We ran rev-vdW-DF2//r2SCAN+rVV10 on the reaction Si4H10(g) → Si2H5* + Si2H5* (dissociative adsorption; the two halves go to the two atoms of one dimer) at whichever two nearby dimer atoms give the lowest path (bare Si and bare Si) on bare Si(001)-2×1 surface (2.36 nm² surface cell) (remark: r2SCAN+rVV10 missed its lab check on barriers) and found that its activation barrier (from the adsorbed state) is 0.42 eV, its transition-state energy (relative to the separated reactants) is -0.51 eV, its reverse barrier is 2.19 eV and its overall barrier (largest rise from any state to a later one) is 0.42 eV. When H₂O₂* → OOH* + H* on Ir(111) with 2.5 Me-amd per nm² (1.61 nm² cell, Me-amd: N,N'-dimethylacetamidinate) is calculated with harmonic transition-state theory on rev-vdW-DF2 (remark: this method missed its lab check on clean surfaces' barriers), the log10 of the forward rate constant in s⁻¹ (200 °C) is 9.0, the log10 of the forward rate constant in s⁻¹ (300 °C) is 9.5 and the log10 of the forward rate constant in s⁻¹ (400 °C) is 9.8. When the complex formed by B-site C and a N-on-B antisite (CB–NB) in h-boron nitride (charge state -1, C1 symmetry, experimental lattice parameters) is calculated with PBEsol (remark: the structure may be metastable in r2SCAN), the bond length C-N (the shortest at the defect) is 1.295 Å and the mean distance from N to 2 N neighbours (for the defect's N) is 1.431 Å. We ran rev-vdW-DF2//r2SCAN+rVV10 on a neutral Te atom on Ge's site in Ge(111) surface with H termination (1.25 nm² surface cell) (remark: r2SCAN+rVV10 missed its lab check) and found that its segregation energy from the eighth atomic layer to the top atomic layer (negative if favourable) is 0.85 eV, its segregation energy from the eighth atomic layer to the fourth atomic layer (negative if favourable) is 0.03 eV and its segregation energy from the eighth atomic layer to the top atomic layer, with that site's H gone to the gas as ½ H2 (negative if favourable) is -1.61 eV. When a Pd interstitial defect (Pdᵢ) in ordered Ga₀.₇₅Al₀.₂₅P (P4̄3m, cubic) (chemically ordered alloy) is calculated with HSE06 (remark: a lower state may be missing; a further charge may be stable; this method missed its lab check), the only stable charge is 0.00 e. We ran rev-vdW-DF2 on the reaction 1/2 [NiCl2]2(g) → Ni(s) + Cl2(g) (remark: this method missed its lab check, putting depositions too far uphill) and found that its electronic reaction energy is 0.83 eV, its reaction free energy with each gas at 1 bar (200 °C) is 0.70 eV, its reaction free energy with each gas at 1 bar (300 °C) is 0.68 eV and its reaction free energy with each gas at 1 bar (400 °C) is 0.66 eV. We ran LC-ωPBE-D3(BJ)/SMD//B3LYP-D4 on the aqueous cleavage of the Si-O bond of Si(OH)3-OGe(OH)3 (a cluster model of SiGe's oxide) by OH⁻ with N(CH3)4⁺ (associative route in 1 M pre-associated etchant with 3 extra explicit solvent waters) (remark: this method missed its lab check) and found that its Gibbs energy barrier at 25 °C (largest rise from the reactants or any minimum reached first) is 42.3 kJ/mol and its log10 of the Eyring rate per bond in s⁻¹ (25 °C, 1 mol/L of preassociated etchant) is 5.4. When a surface Al atom (bonded to 6 Al, and to C of the adsorbate; 0.6 Å above the adsorbate-free surface's top heavy atom) beside the adsorbed product of the step AlMe3 → AlMe2* + Me* on clean (111) surface of aluminum (adsorbed at an areal density of 0.91/nm²) is calculated with RPBE ΔSCF on r2SCAN+rVV10 geometries (remark: its lab check passed, but had no case like this; the product may have lower forms), the core-level Al 2p3/2 binding energy (from the Fermi level, calibrated to one measured line) is 72.61 eV and the core-level Al 2p3/2 binding-energy shift (relative to the substrate's own line) is -0.03 eV. When a Ga atom (bonded to 4 O; 3.67 Å from the defect) at interstitial H (charge +1; as a hydroxyl; nearest metals In at 2.5 Å, Zn at 2.5 Å, Zn at 2.5 Å, Ga at 2.8 Å and Zn at 3.1 Å) in amorphous InGaZnO4 is calculated with r²SCAN (remark: not checked against measurements; a learned potential made the glass; without the cell's charged background, about 0.2 eV higher per unit of positive charge; with the core hole its sign may differ), the initial-state Ga 1s binding-energy shift (relative to its element's mean in the defect-free film) is 0.10 eV and the initial-state Ga 1s binding-energy shift (relative to the same atom without the defect) is 0.04 eV. We ran r2SCAN on r2SCAN+rVV10 geometries on an O atom (in AlClHO; bonded to H and Al; accepting an H bond from O) of the adsorbed product of the step O-AlMeCl* + H2O → O-AlCl(OH)* + CH4 (earlier: AlMe2Cl monomer binds at O-H and loses Me as CH4) on hydroxylated hexagonal La₂O₃(0001) surface at a coverage of 10.0 OH nm⁻² (adsorbed at an areal density of 0.83/nm²) (remark: one of several forms of this termination; the surface is metastable, as it has a lower form; the product may have lower forms) and found that its Bader charge of O (ground state) is -1.47 e. When the reaction Co(acac)3* → Co(acac)2* + acac* on Si-terminated CoSi2(111) precovered with 16.1 Si per nm² (1.49 nm² cell, acac: acetylacetonate) is calculated with r2SCAN+rVV10//rev-vdW-DF2 (remark: the same calculation in rev-vdW-DF2 missed its lab check on clean surfaces' barriers; the barrier may be far too high, as the path may not begin at the reactant's lowest pose; DFT didn't follow the whole path), the activation barrier from the adsorbed reactant is 2.22 eV and the energy of the transition state relative to the gas-phase reactant is -0.06 eV. We ran r2SCAN-D4//ωB97X-D3(BJ) on the gas-phase ligand exchange Pt(MeCp)(CH3)3 + GeH4 → PtH(MeCp)(CH3)2 + GeH3CH3 (remark: not checked against measurements) and found that its reaction enthalpy at 298 K is -39.4 kJ/mol.